First-principles data

Formula & Symmetry & System & Functional & Remark & Electron effective mass [m_e] \\
\hline
Zn2CrAl3O8 & #166 & - & revTPSS & doubtful & 1.05 \\
Y2SiMoO8 & #82 & - & PBEsol & - & 2.46 \\
Be2Cd2Se3Te & #5 & - & r²SCAN & - & 0.19 \\
Sc2S3 (scandium(III) sulfide) & #70 & ε_biax = +1.2% in the (001) plane & PBEsol & doubtful & 0.43 \\
Sr2GeO2Se2 & #12 & with the lattice vectors of Sr2GeO2S2 & PBEsol & doubtful & 0.99 \\
B5H9 (pentaborane) & #107 & - & LDA & - & 1.05 \\
CBr4N2S3 & #33 & under 2 GPa & r2SCAN+D4 & - & 3.91 \\
C2H6Hg2O6S2 & #15 & under 6 GPa & HSEsol+SOC & - & 0.71 \\